Simulation summary

A 2D sheet of ordered W0.5Mo0.5Te2 was studied in PBE, where its ionization potential equals 4.79 eV.

Within LDA, a 2D sheet of ordered W0.5Mo0.5O3 (under an in-plane biaxial strain of +1.5%) (remark: doubtful) is found to have an ionization potential of 8.40 eV.

Within HSE06, a 2D sheet of SbI3 is found to have an ionization potential of 6.75 eV.

Within r2SCAN, a 2D sheet of MoTe2 is found to have an ionization potential of 5.06 eV.

Within PBEsol, a 2D sheet of Hf2ZrS6 (under an in-plane biaxial strain of +1.5%) is found to have an ionization potential of 6.44 eV.

A 2D sheet of SnCdS2 was studied in vdW-DF-cx (remark: doubtful), where its ionization potential equals 5.90 eV.

A sheet of MnCl2 (on the lattice of CoCl2) was studied in r2SCAN, where its ionization potential equals 6.71 eV.

A 2D sheet of ordered SnS0.5Se0.5 was studied in PBEsol, where its ionization potential equals 4.33 eV.

Within r2SCAN, a 2D sheet of ordered InSe0.5S0.5 (under an in-plane biaxial strain of -1.2%) (remark: doubtful) is found to have an ionization potential of 6.56 eV.

A sheet of GeBrI was studied in PBEsol (remark: doubtful), where its ionization potential equals 6.30 eV.

A sheet of InS (+3.2% uniaxial strain in its plane, at right angles to a shortest lattice vector) was studied in PBEsol, where its ionization potential equals 6.30 eV.

Within PBEsol, a 2D sheet of WSSe (under an in-plane biaxial strain of -0.5%) is found to have an ionization potential of 5.35 eV.

A 2D sheet of GeSe (uniaxial strain of +2% in the sheet plane, transverse to the shortest primitive vector, no Poisson relaxation) was studied in HSE06, where its ionization potential equals 4.53 eV.

Within PBE, a 2D sheet of ordered BiSbS1.5TeSe0.5 (remark: doubtful) is found to have an ionization potential of 5.09 eV.

Within PBEsol, a 2D sheet of GeS is found to have an ionization potential of 4.57 eV.

Within LDA, a 2D sheet of GeSb2SeTe3 (remark: doubtful) is found to have an ionization potential of 5.23 eV.

Within LDA, a 2D sheet of Cs2O is found to have an ionization potential of 2.08 eV.

Within PBEsol, a 2D sheet of CdI2 is found to have an ionization potential of 6.29 eV.

Within PBEsol, a 2D sheet of MoSSe (uniaxial strain of +1.5% in the sheet plane, transverse to the shortest primitive vector, no Poisson relaxation) (remark: doubtful) is found to have an ionization potential of 6.07 eV.

Within HSEsol, a 2D sheet of InI (under an in-plane biaxial strain of +0.8%) is found to have an ionization potential of 5.16 eV.

A sheet of WMoS4 was studied in RPBE, where its ionization potential equals 5.74 eV.

Within LDA, a sheet of Zr2SSe3 (on the lattice of Sn2SSe3) (remark: doubtful) is found to have an ionization potential of 5.92 eV.

Within PBE0@PBE, a sheet of Sn2PtSSe5 (+3% biaxial strain in its plane) (remark: doubtful) is found to have an ionization potential of 6.83 eV.

A 2D sheet of ordered GaTeCl0.5I0.5 (under an in-plane biaxial strain of +0.75%) was studied in HSE03 (remark: doubtful), where its ionization potential equals 6.55 eV.